Calculated properties

Calculations on a sheet of AuSb2S2 in P21/m (2 layers) with r2SCAN+rVV10 yield a mean nearest-neighbour (NN) spacing of 2.490 Å, a vertical distance between the top and bottom atoms of 16.31 Å and an average interlayer spacing of 8.306 Å. With PET-OMat-S (machine-learned potential), we obtain for a neutral nickel antisite on the platinum site in NiPtV6 in #200 (32-atom cell, μi = μi(pure element)) an E_form of 1.06 eV.